Simulation summary

- zinc-blende GeSi, substitutional S on the Ge site: r2SCAN meta-GGA unpaired electron count at charge +2 0.0, unpaired electron count at charge +1 1, unpaired electron count at charge 0 0.0, local magnetic moment on the S atom in charge state +1, within its PAW sphere 0.08 Bohr magnetons
- wurtzite ZnO in P63mc, No. 186, Si-Li pair (Si_Zn–Li_Zn), net charge +1 e: r2SCAN meta-GGA (remark: such values missed their lab check) initial-state O 1s core-level binding energy shift relative to the pristine crystal for an atom 1.1 Å from the defect center 0.86 eV, initial-state O 1s core-level binding energy shift relative to the pristine crystal for an atom 2.0 Å from the defect center 1.25 eV, ΔEB(O 1s) relative to the perfect crystal (initial state, mean of 2 atoms 2.5 Å from the defect centre) -0.30 eV, ΔEB(O 1s) relative to the perfect crystal (initial state, mean of 2 atoms 2.9 Å from the defect centre) 1.34 eV, initial-state O 1s core-level binding energy shift relative to the pristine crystal for an atom 3.4 Å from the defect center -0.39 eV
- reaction Ir(MeCp)(chd)* → Ir(chd)* + (MeCp)* on Ir(111) precovered with 5.0 O per nm², 1.61 nm² cell, chd: 1,3-cyclohexadiene: harmonic transition-state theory on RPBE//rev-vdW-DF2 (remark: the barrier may be too high, as the path starts above the reactants' lowest state; any barrier to entering the layer is left out; DFT didn't follow the whole path; may be too fast, as any rise to the separated fragments isn't counted) log₁₀ of the reaction probability per gas-surface collision at 300 °C, without blocking by the layer -17.2
- NH2 adlayer on Si-terminated MnP-type RhSi(011) (b < a < c), simulation cell of 1.58 nm² in the surface plane: rev-vdW-DF2 (remark: the surface itself rearranges) φ (coverage 7.6 nm⁻²) 3.40 eV, Bader net charge per adsorbed species (mean) at 7.6/nm² -0.71 e, φ (coverage 10.1 nm⁻²) 3.25 eV, Bader net charge per adsorbed species (mean) at 10.1/nm² -0.67 e, φ (coverage 12.6 nm⁻²) 2.70 eV, Bader net charge per adsorbed species (mean) at 12.6/nm² -0.66 e